First-principles data

Compound & Space group & Case & Theory & Remark & Result \\
\hline
RhAl (rhodium aluminide) & Pm-3m & Cu atom occupying a Rh lattice site, chemical potentials bounded by the elemental phases or spontaneous vacancy formation, competing compounds not considered & optB86b-vdW on r²SCAN geometries & not checked against measurements & Cu impurity formation energy in the Rh-rich limit, referenced to bulk Cu 1.90 eV; Cu impurity formation energy in the Al-rich limit, referenced to bulk Cu 0.17 eV \\
pristine GaN (10-10) facet & - & C atom (bonded to 3 H and Al; one of 2 alike) of intact adsorbed AlMe2Cl, surface concentration Γ = 1.01 nm⁻² & r²SCAN on r²SCAN+rVV10 geometries & at best metastable, as a reacted form is lower & Q_Bader of C (ground state) -0.76 e; Bader charge on core-ionised C, counting the hole's positive charge -1.39 e; Bader electrons gained by the adsorbate upon core-hole creation (overestimates the charge transfer) 0.12 \\
CoCp(CO)2 adsorbed on Co/Si-terminated CoSi(100) precovered with 5.1 I per nm² & - & cell cross-section 1.56 nm^2 & rev-vdW-DF2 & - & q_Bader(ads) -0.08 e; Δφ on adsorption -0.52 eV; harmonic ν_max of the adsorbate 3150 cm^-1 \\
an As dangling bond (backed by three Ga) near the interface of HfO2 on GaAs(110) & - & 1.2 Å into the GaAs from interface 2, the lower (110) face of GaAs against HfO2, total charge 0, reaction: As• + NH3 → As-NH2 + H & r²SCAN+rVV10 & one path at one site in one model; the released atom ends up bonded, not free; the climb out of an intermediate well exceeds this barrier; more than one step, with one saddle converged; not checked against measurements & Ea,rev 0.34 eV \\
Mo3Si (trimolybdenum silicide) & Pm-3n & Rh diffusion by exchange with a vacancy, Mo-site species + V_Mo pair, chemical-potential range cut off by elemental precipitation or spontaneous vacancies, stability against other compounds not imposed & PBEsol on r²SCAN geometries & the same calculation in r2SCAN missed its lab check; an upper bound; diffusion in real samples may be far faster & diffusion activation energy at the equilibrium vacancy concentration under Mo-rich conditions 4.51 eV; diffusion activation energy at the equilibrium vacancy concentration under Si-rich conditions 4.02 eV \\
SiH3CH3 adsorbed on Si-terminated NiSi2(111) precovered with 5.2 CH2CHCH2 per nm² & - & 1.15 nm² cell & rev-vdW-DF2 & the surface itself rearranges; the layer has a lower arrangement that the search missed; the search may have missed a lower arrangement of the layer & q_Bader(ads) 0.00 e; Δφ on adsorption -0.01 eV; harmonic ν_max of the adsorbate 3024 cm^-1 \\
nitrogen vacancy (V_N) in the vicinity of the Si3N4/Si(001) interface & - & 0.5 Å into the Si from interface 2, total charge +1, reaction: among the atoms of the N vacancy + H2, a step that breaks Si-Si and H-H and forms Si-H, Si-H and Si-H & DFT-r2SCAN & one path at one site in one model; a more direct path may be much lower; only H's modes are counted, with one too many at the saddle; not checked against measurements & zero-point vibrational energy (ZPVE) correction to the forward barrier height, with H -0.067 eV; ΔZPE of the forward barrier for D -0.048 eV; ΔE_ZPE,rev (H) -0.025 eV; ZPVE correction to the reverse reaction barrier with D -0.018 eV; zero-point energy correction to the reaction energy, with hydrogen -0.042 eV; change in reaction energy due to zero-point energy, deuterated -0.030 eV \\
SiH3-SiH3 + NH3 reaction in water (Si–Si cleavage, cluster model of Si) & - & reactants plus 3 explicit H2O, etchant conc. 1 M, direct non-adduct route & ωB97M-V/SMD//B3LYP-D4 & this method missed its lab check & electronic energy of the first intermediate relative to the separated reactants (with the bond broken and a new group on the center) 78.8 kJ/mol; electronic energy ΔE of intermediate 2 (after bond scission, with a new group bound to the centre) referenced to the free reactants 49.1 kJ/mol; ΔE(TS3) vs. separated reactants (2 H transfers) 70.4 kJ/mol \\
CoSi2 (cobalt disilicide) & Fm-3m & bound H–vacancy pair, with the vacancy on the Co site,, H neighboring 2 Si, incl. Co vacancy formation, μ_H from H2(g), μ_Co from pure Co & RPBE on rescaled r²SCAN geometries & not checked against measurements & dissolution energy neglecting zero-point vibrations 2.70 eV; zero-point-corrected dissolution energy (zero-point term from r²SCAN) 2.73 eV \\
BPSG with an atomic ratio B:P:Si = 3:2:14 (modeled as Si28B6P4O75) & - & reaction B-O + CH3OH → B-OCH3 + H-O of one molecule with one B-O bond, one 1.38 Å bond selected for a low-lying TS, attacked B [3 O], leaving O [1 B, 1 Si], angle 127° to the bond, reactant complex & r²SCAN+rVV10 & the glass is a bond-switching model & interatomic distance from the attacked B center to the leaving-group O 1.42 angstrom; B(attacked)–O(molecule) distance 1.87 angstrom; internuclear distance r from the transferred H to the O of the attacking molecule 0.97 angstrom; distance between the leaving O and the transferred H 2.38 angstrom \\
(-111) twin boundary in monoclinic HfO2 with N substituted on an O site & - & q = -1, areal solute density of 1 per 1.32 nm² & DFT-r2SCAN & not checked against measurements; no finite-size charge correction; the two grains differ in potential & E_seg,min (from a substitutional site in bulk HfO2, negative if bound) -0.16 eV \\
La-doped antipolar orthorhombic Pbca HfO2 with 6.25% La on the cation sites and 1.56% charge-compensating O vacancies on the O sites & - & Hf30La2O63 SQS supercell, one configuration, matched to the polar phase's (111) plane at -1% biaxial strain, own lowest-energy orientation & r²SCAN+rVV10 & not checked against measurements & film energy relative to the polar orthorhombic phase (Pca2_1) film -10.5 meV per formula unit \\
zinc on the aluminum site near the interface of a-Al2O3 on a-InGa3Zn2O8 & - & site in the amorphous Al2O3 film, 0.7 Å off interface 1, CN = 6 (O) & HISS & one site in one model; the glass itself may hold the carrier; the same calculation in HSE06 missed its lab check & 0/-1 CTL referenced to the VBM of amorphous InGa3Zn2O8 0.92 eV \\
Si vacancy defect near the (001) Si/HfSiO4 interface & - & in Si, 1.8 Å from interface 1 (upper Si(001) face in contact with HfSiO4), site coordinated by 4 Si & TASK & one site in one model; shallow levels aren't counted; a nearby site is lower; a lower state of another sort isn't counted; the defect moves or rebonds away from this site; its rebonding leaves an atom further out short of a bond & equilibrium charge state at EF = E_VBM of Si 1 e; stable charge state at the Si CBM -2 e \\
Zr on W's site in amorphous Ni55W45 & - & mean over sites & RPBE on r²SCAN geometries & not checked against measurements; a learned potential made the glass; only 1 site gave a value & site-substitution energy against elemental bulk Zr and W -0.69 eV \\
near-interface P vacancy, HfO2 on In-terminated (001) InP & - & site 8.0 Å inside InP from interface 1, where the upper (001) face of InP, terminated by cations, meets HfO2, with 4 In nearest neighbours & DFT-HSE06 & one site in one model; not converged with the cell's size; this method missed its lab check; includes rebonding & ΔQ (+1/-1) 17.0 amu^½ Å \\
4H-SiC (P63mc) with Tl on 2.78% of the C sites (1.3×10²¹ cm⁻³) & - & periodic array of neutral dopants, site beside 4 Si (hexagonal), at the undoped r2SCAN lattice, site symmetry 3m, no spin-orbit coupling & DFT-r2SCAN & not checked against measurements; another form is close in energy, and other methods may prefer it & computed mean energy of the third-lowest minority-spin impurity band in the gap (above the valence band edge) 2.10 eV; computed bottom of the third-lowest minority-spin impurity band in the gap (above the valence band edge) 1.69 eV; computed top of the third-lowest minority-spin impurity band in the gap (above the valence band edge) 2.40 eV; filling of the third-lowest minority-spin impurity band in the gap 39 %; share on Tl of the third-lowest minority-spin impurity band in the gap 30 %; share on Tl's neighbors of the third-lowest minority-spin impurity band in the gap 25 % \\
MgO (magnesia) & Fm-3m & Li atom occupying a Mg lattice site adjacent to a Na atom occupying a Mg lattice site, charge 0, spin 1, about C2v symmetry, nucleus: Na with 6 O at 2.20 to 2.27 Å, part of the defect, 2.27 Å from the atom with the most spin & r²SCAN on HSE06 geometries & HSE06, which gave the structure, may spread the hole too far & ²³Na NQCC -1.93 MHz; spin density integrated over the atom's Voronoi cell 0.000 electrons \\
Re (rhenium) & P63/mmc & - & PBEsol on rescaled r²SCAN geometries & not checked against measurements & bulk ballistic conductance per unit area along [0001] at 300 K 1.54 ×10¹⁵ S/m² \\
polar orthorhombic (Pca21) HfO2 with Al on 6.25% of the cation sites and Mo on 3.12% of the cation sites & - & no applied stress, random alloy modelled by one Hf29Al2MoO64 SQS, single-domain, axis convention: 1 the longest axis, 3 parallel to P on the fluorite-referenced branch & DFT-HSE06 & not checked against measurements & piezoelectric tensor element e33 -1.89 C/m2; piezoelectric tensor element e31 -3.15 C/m2; piezoelectric tensor element e32 -1.74 C/m2; piezoelectric tensor element e15 -0.66 C/m2; piezoelectric tensor element e24 0.51 C/m2 \\
initially bare Al(110), then modified (added Cl: 1.1 per nm²) & - & recoil ejection of Cl from the surface, kick along the outward normal to the Cl atom, which has 1 Cl-Al bond to the surface and is outermost, 0.90 nm² cell at 0 K, one trajectory after a recoil of 4.867 eV & r²SCAN molecular dynamics & the fragment may still share charge with the slab where its flight was stopped & ΔPE at 10.24 fs 0.74 eV; ΔPE at 22.39 fs 1.66 eV; ΔPE at 36.6 fs 2.39 eV; ΔPE at 50.4 fs 2.91 eV; ΔPE at 69.62 fs 3.45 eV; ΔPE at 91.81 fs 3.83 eV \\
AlN(0001) slab with three F adatoms per four first-layer Al atoms & - & surface Al atom (bonded to F and 3 N; 1.7 Å below the adsorbate-free surface's top heavy atom; one of 2 alike) beside reacted GaMe3 (split into C2H6Ga (on Al and F) and CH3 (on Al)), surface concentration Γ = 1.00 nm⁻² & r²SCAN ΔSCF on r²SCAN+rVV10 geometries & its lab check passed, but had no case like this; the slab has an unscreened polarization field; the slab's own field lowers the top's lines by roughly 0.55 eV against the substrate's; its calibration, in a metal, may not carry over; other products may be lower & Al 2p3/2 core-level binding energy (CLBE, from the surface's pre-adsorption vacuum level, aligned to one measured peak) 79.52 eV \\
(CH3)3CNH2 adsorbed on Ru(0001) precovered with 1.3 dmpd per nm² & - & 1.59 nm² cell, dmpd: 2,4-dimethylpentadienyl & RPBE//rev-vdW-DF2 & the same calculation in rev-vdW-DF2 missed its lab check on clean surfaces; the clean surface's cell may differ in width & change in adsorption energy relative to the clean surface (positive = weaker binding) 0.26 eV \\
reaction Si3H8* → SiH3SiH2* + SiH3* on Si-terminated MnP-type RhSi(011) (axes b < a < c) precovered with 4.4 PF3 per nm² & - & cell cross-section 1.58 nm^2 & harmonic transition-state theory on optB88-vdW//rev-vdW-DF2 & the same calculation in rev-vdW-DF2 missed its lab check on clean surfaces' barriers; it may split as it lands; only an estimate, as no saddle converged & lg(k_fwd/s⁻¹) at 200 °C 3.7; lg(k_fwd/s⁻¹) at 300 °C 5.0; lg(k_fwd/s⁻¹) at 400 °C 6.0 \\
product complex (PC) for the ligand exchange Ni(CH2CHCH2)2(g) + SiCl(CH3)3(g) → Ni(CH2CHCH2)Cl(g) + Si(CH2CHCH2)(CH3)3(g) & - & multiplicity: singlet & ωB97X-D3(BJ) & - & S − ΣS(free reactants) at 298 K, 1 bar -163.7 J/(mol K); net Hirshfeld charge on the first reactant moiety 0.22 e \\
2H-molybdenum ditelluride & P63/mmc & Co in an interstitial position & DD-RSH-CAM & a lower state may be missing; this method missed its lab check & upper limit of the stable charge-state range 1 e; minimum stable charge q_min -1 e \\
amorphous GeO2 with one added Ru atom & - & total charge +1, EF halfway between the band edges, sample mean over cells with the metal at each cell's lowest-energy site & DD-PBE0 on r²SCAN geometries & not checked against measurements; a learned potential made the glass & E_sol vs. isolated Ru atom -3.49 eV \\
4H-silicon carbide & - & N in an interstitial position adjacent to N in an interstitial position, minimum-energy configuration at every charge state & DFT-HSE06 & it may have changed its form; not checked against measurements & ΔE_form (+2% biaxial strain, (001) plane, q = 0) -1034 meV \\
Mo in place of one Al atom 2.9 Å below the Al-terminated NiAl(100) surface & - & - & r²SCAN+rVV10 on rescaled rev-vdW-DF2 geometries & the same calculation in rev-vdW-DF2 missed its lab check on pure metals & segregation energy E_seg with respect to the same type of site at a depth of 5.7 Å (negative if this site is favoured) -0.17 eV \\
gaseous GaCl(NEtMe) & - & name: chloro(ethylmethylamido)gallium & G0W0@ωB97X-D3(BJ)//ωB97X-D3(BJ) & not checked against measurements & binding energy of occupied level 7, counted from the highest, with levels of like energy grouped 12.9 eV; binding energy of occupied level 8, counted from the highest, with levels of like energy grouped 13.0 eV; binding energy of occupied level 9, counted from the highest, with levels of like energy grouped 13.6 eV; binding energy of occupied level 10, counted from the highest, with levels of like energy grouped 13.8 eV; binding energy of occupied level 11, counted from the highest, with levels of like energy grouped 14.1 eV; binding energy of occupied level 12, counted from the highest, with levels of like energy grouped 14.7 eV \\
a-In-Ga-O (cation ratio In:Ga = 1:2) & - & O atom (bonded to 1 In and 2 Ga; 2.43 Å from the defect) at interstitial H (charge -1; as a hydroxyl; nearest metals Ga at 2.4 Å, Ga at 2.6 Å, In at 2.7 Å, Ga at 2.9 Å and In at 2.9 Å) & DFT-r2SCAN & not checked against measurements; a learned potential made the glass; metals trap two of the electrons, and in HSE06 such forms are almost never as stable as charge +1; includes a lasting rearrangement of the glass; without the cell's charged background, about 0.2 eV higher per unit of positive charge; with the core hole its sign may differ & initial-state ΔBE(O 1s) vs. the O mean in the defect-free film -0.13 eV; initial-state O 1s core-level binding energy shift relative to the same atom in the defect-free structure 0.26 eV \\
amorphous InGaZnO_x (In/Ga/Zn molar ratio 2/1/2) & - & O atom (bonded to 1 In and 3 Zn at 1.96 to 2.19 Å), undefected host, quenched structure no. 5 & DFT-r2SCAN & such values missed their lab check; a learned potential made the glass & ¹⁷O quadrupolar coupling constant C_Q -3.11 MHz; η (EFG) 0.21 \\